DFT results

transition-state theory on r2SCAN+rVV10 predicts that the etch step (*O)3Si(OH) + HF(g) → (*O)2SiF(OH) + *OH (HF breaking the Si-O back bond, with a neighbouring group of the surface as the proton's relay) on amorphous SiO<sub>2</sub> with 1.4 × 10¹⁴ free OH groups/cm² (at the Si that starts bonded to O at 1.62, O at 1.64, O at 1.64 and O at 1.66 Å, whose 1.64 Å bond breaks, 1.45 nm² cell) (remark: this method missed its lab check on barriers; one patch of a glass that a learned potential made; one site of one small amorphous model; other bonds change too; the surface is metastable, as it has a lower form) has a log10 of the rate of crossing the barrier in s⁻¹ (from the gas at 1 Torr, per free site, 25 °C) of -12.9, a log10 of the rate of crossing the barrier in s⁻¹ (from the gas at 1 Torr, per free site, 250 °C) of -6.4, a log10 of the rate of crossing the barrier in s⁻¹ (from the gas at 1 Torr, per free site, 600 °C) of -3.0, a log10 of the rate constant of crossing the barrier in s⁻¹ (from the adsorbed state, 25 °C) of -10.7, a log10 of the rate constant of crossing the barrier in s⁻¹ (from the adsorbed state, 250 °C) of -1.1 and a log10 of the rate constant of crossing the barrier in s⁻¹ (from the adsorbed state, 600 °C) of 3.9.

transition-state theory on HSE06-D3(BJ)//r2SCAN+rVV10 gives the reaction SiH2Br2(g) → SiH2Br* + Br* (dissociative adsorption) at two bonded surface atoms (bare Si and bare Si) on Si(110) slab with the remaining surface sites capped by H atoms (1.25 nm² cell) (remark: r2SCAN+rVV10 missed its lab check on barriers) a log10 of the rate of crossing the barrier in s⁻¹ (from the gas at 1 Torr, per free site, 600 °C) of 4.1, a log10 of the rate of crossing the barrier in s⁻¹ (from the gas at 1 Torr, per free site, 800 °C) of 3.6 and a log10 of the rate of crossing the barrier in s⁻¹ (from the gas at 1 Torr, per free site, 1000 °C) of 3.2.